Computed values

the gas-phase dissociative electron attachment e⁻ + P(NH2) → P + NH2⁻ was studied in B2GP-PLYP-D3(BJ)//ωB97X-D3(BJ) (remark: not checked against measurements; a ground state's spin is unsure), where its thermochemical threshold energy at 0 K equals 2.43 eV.
Within PBEsol (partly with r²SCAN force constants) + T-matrix and Boltzmann transport, In on Be's site in wurtzite BeO (P63mc) (charge -1, no free-carrier scattering, 1e20 defects/cm³) (remark: the same calculation in r2SCAN missed its lab check on dopants that give free carriers; the defect's scattering is probably a little low; from a small supercell, whose images affect the defect strongly) is found to have a mean phonon-defect scattering rate from the force-constant change alone (3 THz) of 4.0 ns⁻¹, a mean phonon-defect scattering rate from the force-constant change alone (4 THz) of 18 ns⁻¹, a mean phonon-defect scattering rate from the force-constant change alone (6 THz) of 260 ns⁻¹, a mean phonon-defect scattering rate from the force-constant change alone (8 THz) of 190 ns⁻¹, a mean phonon-defect scattering rate from the force-constant change alone (12 THz) of 180 ns⁻¹ and a mean phonon-defect scattering rate from the force-constant change alone (16 THz) of 210 ns⁻¹.
An O atom (bonded to 1 In, 1 Ga and 2 Zn; 2.55 Å from the defect) at an O vacancy (charge 0; the missing O was bonded to 1 In, 1 Ga and 2 Zn; nearest metals Zn at 1.6 Å, Zn at 1.7 Å, In at 2.1 Å, Ga at 2.9 Å and Ga at 3.7 Å) in amorphous 1:1:2 indium-gallium-zinc oxide was studied in LAK on r²SCAN geometries (remark: such values missed their lab check; a learned potential made the glass; includes a lasting rearrangement of the glass; the sign means little, as η is near 1), where its quadrupole coupling C_Q of ¹⁷O equals -2.12 MHz.
Within transition-state theory on rev-vdW-DF2//r²SCAN+rVV10, the reaction O-H* + HfCp(OMe)3 → O-Hf(C5H5)(OMe)2* + MeOH (HfCp(OMe)3 = (cyclopentadienyl)trimethoxohafnium) at a full inhibitor layer of acetic acid (bound by AcOH + OH* → C2H3O2* + H2O; 3.4 per nm²), less one molecule per cell, on a-SiO2 (4.1 OH/nm²) (cell footprint 1.45 nm², gas pressure set to 10 Pa) (remark: not checked against measurements; one patch of a glass that a learned potential made; the slab has a lower form; with estimated vibrations) is found to have a Arrhenius activation energy of the reaction from the adsorbed state (250 °C) of 0.42 eV, a log10 of the rate constant of the reaction from the adsorbed state in s⁻¹ (250 °C) of 9.1, a log10 of the reverse rate constant in s⁻¹ (250 °C) of 8.0 and a log10 of the reaction probability per collision (250 °C) of -4.6.
vacancy-compensated Be-doped zinc-blende Al0.67Sc0.33N (12.5% of cation sites substituted, 4.17% of N sites vacant) (relaxed lattice parameters and positions (zero stress), one Al26Sc16Be6N46 SQS, no configurational averaging) was studied in r²SCAN+rVV10 (remark: not checked against measurements), where its lattice constant a equals 4.505 Å.
Within transition-state theory on rev-vdW-DF2//r²SCAN+rVV10, the reaction N-H* + BCl3 → N-BCl2* + HCl on amorphous Si3N4 with 4.3 NH2 and 4.3 NH per nm² (1.16 nm² cell, gas at 10 Pa) (remark: not checked against measurements; its edge-sharing tetrahedra may be unusually reactive; one patch of a glass that a learned potential made; the adsorbed by-product has given its proton to another atom; the slab has a lower form) is found to have a Arrhenius activation energy of desorption of the gaseous product (250 °C) of 0.69 eV and a log10 of the rate constant of desorption of the gaseous product in s⁻¹ (250 °C) of 9.6.
Within r²SCAN + T-matrix and Boltzmann transport, Ge replacing Si in 4H-carborundum (P63mc) (4H, hexagonal silicon site, neutral charge state, defect density 1e20 cm⁻³) (remark: this method missed its lab check) is found to have a mean phonon-defect scattering rate (2 THz) of 0.22 ns⁻¹, a mean phonon-defect scattering rate (3 THz) of 1.4 ns⁻¹, a mean phonon-defect scattering rate (4 THz) of 7.1 ns⁻¹, a mean phonon-defect scattering rate (6 THz) of 170 ns⁻¹, a mean phonon-defect scattering rate (8 THz) of 110 ns⁻¹ and a mean phonon-defect scattering rate (12 THz) of 57 ns⁻¹.
Cl on O's site in amorphous In-Ga-Zn oxide (In:Ga:Zn = 5:1:6) (at an O site originally bonded to Zn at 1.91 Å, Zn at 1.93 Å, Zn at 1.94 Å, Zn at 1.98 Å) was studied in HSE06 (relaxed in HSE06) (remark: a learned potential made the glass; not checked against measurements; one site in one model), where its transition level below conduction band (+1/-1) equals -0.52 eV.
the third transition state in the aqueous cleavage of the Zn-O bond of Zn(OH)(H2O)2-OZn(OH)(H2O)2 (a cluster model of an oxide of In, Ga, Zn or Sn, such as IGZO or ITO) by H2PO4⁻ (3 further explicit waters, etchant at 1 mol/L, a path on which the metal first binds the new group; at this point: Zn-O breaks) was studied in ωB97M-V/SMD//B3LYP-D4, where its Zn-O Wiberg bond order (bond to the leaving group) equals 0.03, its intrinsic atomic orbital charge on the central Zn equals 1.56 e and its intrinsic atomic orbital charge on the leaving O equals -1.08 e.
Ru on Ta's site in B-Ta2O5 (C2/c) was studied in r²SCAN with HSE06 band edges, where its zero phonon line (hole capture at charge -1) equals 2.60 eV, its relaxation energy (hole capture at charge -1) equals 0.65 eV, its mean phonon energy (hole capture at charge -1) equals 88 meV, its lower bound on the Huang Rhys factor (hole capture at charge -1) equals 7.4, its classical barrier to nonradiative capture (hole capture at charge -1) equals 1.47 eV and its emission width at 300 K (hole capture at charge -1) equals 0.58 eV.
a free-standing (110) slab of polar orthorhombic (Pca21) HfO2 with 4 cation layers (bare slab, polar direction along c) was studied in r²SCAN+rVV10 (remark: not checked against measurements), where its polar displacement in the film's middle as a share of the bulk's (along the bulk's direction) equals 80 %, its polar displacement of the cations relative to the anions in the film's middle (in-plane magnitude) equals 0.230 Å and its polar displacement of the cations relative to the anions in the film's middle (out-of-plane magnitude) equals 0.000 Å.
Within HISS, F on O's site in amorphous InGaZnO4 (at an O site originally bonded to Ga at 1.82 Å, Zn at 2.01 Å, In at 2.11 Å) (remark: a learned potential made the glass; not checked against measurements; one site in one model; the ion has left its site, so it's more like an interstitial near a neutral vacancy) is found to have a transition level below conduction band (+1/-1) of -0.10 eV.